First-principles data

crystal; space group; system; functional; remark; formation energy [eV]
Ti5NbC2N4; P3m1; neutral Ti vacancy (site 5 of 5), 48-atom cell, from the pure elements; DFT-r2SCAN; -; 5.9
Bi6CaSr; P4/mmm, no. 123; neutral Ca monovacancy, 32-atom simulation cell, with respect to the elemental phases; MACE-MPA-0 (machine-learned potential); -; 1.9
In3AlSb4; Amm2; neutral In vacancy (site 2 of 2), 32-atom cell, from the pure elements; DFT (LDA); doubtful: it includes the strain energy of another functional's geometry; 2.7
Rh3Mn2La; P6/mmm, no. 191; neutral La on the Mn site, 36-atom simulation cell, with respect to the elemental phases; PET-OMat-S (machine-learned potential); -; 0.2
Zn2MgSSe2; I-4m2, no. 119; neutral S on the Mg site, 54-atom simulation cell, with respect to the elemental phases; DFT-r2SCAN; -; 4.8
Ag2Pd5Te; I4mm, no. 107; neutral Ag monovacancy, 32-atom simulation cell, with respect to the elemental phases; PET-MAD-S 1.6 (machine-learned potential); -; 1.0
Pt3SeS3Te2; P3m1; neutral Li interstitial, 36-atom cell, from the pure elements; WC; doubtful: it includes the strain energy of another functional's geometry; -0.9
InPd3Nb12; Pmmm, no. 47; neutral Nb monovacancy (site 4 of 5), 32-atom simulation cell, with respect to the elemental phases; PET-OMAD-S (machine-learned potential); -; 2.2
Zn7Pd2Zr3; C2/m, no. 12; neutral Zr monovacancy (15-fold site), 36-atom simulation cell, with respect to the elemental phases; DFT-r2SCAN; -; 1.4
In8PAs6Sb; Cm, no. 8; neutral In monovacancy (site 3 of 8), 32-atom simulation cell, with respect to the elemental phases; DFT-PBEsol; doubtful: it relaxed to a cell whose proportions differ from the given one's by over 8%; 3.2
In2CdS2Se2; C2, no. 5; neutral In monovacancy (site 1 of 2), 35-atom simulation cell, with respect to the elemental phases; SevenNet-0 (machine-learned potential); -; 3.9
Hf3Zr3CN3; P1; neutral Hf vacancy (site 3 of 3), 30-atom cell, from the pure elements; PET-OMAD-S (machine-learned potential); -; 2.8
AgAu2PdBa6; R3, no. 146; neutral Ba monovacancy (site 2 of 2), 30-atom simulation cell, with respect to the elemental phases; DFT-PBEsol; -; 1.5
Zn6MgO7; R3, no. 146; neutral O monovacancy (site 2 of 3), 28-atom simulation cell, with respect to the elemental phases; DFT-PBEsol; -; 4.2
W3NbS6Se2; P3m1, no. 156; neutral W monovacancy (site 3 of 3), 48-atom simulation cell, with respect to the elemental phases; DFT-r2SCAN; doubtful: it includes the strain energy of another functional's geometry; 5.4
Hg2AsCl2; C2/m, no. 12; neutral As monovacancy (site 2 of 2), 40-atom simulation cell, with respect to the elemental phases; MACE-MPA-0 (machine-learned potential); -; 1.3
TiZr4Hf3N8; Cm, no. 8; neutral Hf monovacancy (site 3 of 3), 48-atom simulation cell, with respect to the elemental phases; DFT-r2SCAN; -; 2.0
Zn5Cd3S5Se3; Cm, no. 8; neutral Zn monovacancy (site 4 of 5), 32-atom simulation cell, with respect to the elemental phases; r²SCAN+D3(BJ)-ATM; -; 4.4
AlInV4C2; P-6m2, no. 187; neutral Al on the vanadium site (site 2 of 2), 32-atom simulation cell, with respect to the elemental phases; DFT-PBEsol; -; 1.4
Ca3BPO3; P63/mmc, no. 194; neutral P on the B site, 48-atom simulation cell, with respect to the elemental phases; MACE-MPA-0 (machine-learned potential); -; 1.9
Al2In3NP4; Cm, no. 8; neutral P monovacancy (next to 2 Al and 2 In), 30-atom simulation cell, with respect to the elemental phases; DFT-PBEsol; -; 2.7
Rb2Li2ZrTe4; C2; neutral Zr-on-Li antisite (site 2 of 2), 36-atom cell, from the pure elements; mBEEF; doubtful: it includes the strain energy of another functional's geometry; 1.5
TlK2SbCl6; R3, no. 146; neutral K monovacancy (site 2 of 2), 30-atom simulation cell, with respect to the elemental phases; PET-OMat-S+D3(BJ) (machine-learned potential); -; 4.0
GaIn6As6Sb; P1, no. 1; neutral interstitial As, 28-atom simulation cell, with respect to the elemental phases; DFT-HSE06; doubtful; 2.9